First-principles data

GLLB-SC predicts that the GaBP2 (11-20) surface in No. 156 (7.1 Å film) has a theoretical lowest direct band-gap energy E_dir of 1.997 eV. rev-vdW-DF2 predicts that GeBrI in No. 156 has a theoretical lowest direct band-gap energy E_dir of 2.060 eV. PBEsol gives InGa4P3As2 in R3m a theoretical lowest direct band-gap energy E_dir of 0.715 eV. PBE predicts that the (001) surface of Mg2ZnO3 in Immm (4.5 Å film) has a theoretical lowest direct band-gap energy E_dir of 0.406 eV.